Computed values

ZrSi2N4 (P-3m1) by DFT-HSE06 => calculated band gap 1.94 eV
CaSn₂N₂ (P3̄m1, no. 164) by DFT-HSE06 => calculated band gap 1.90 eV
CsScO₂ (R3̄m, no. 166) by DFT-HSE06 => calculated band gap 3.61 eV
WRe₂Se₄ (P1̄, no. 2) by r2SCAN+rVV10 => calculated band gap 1.24 eV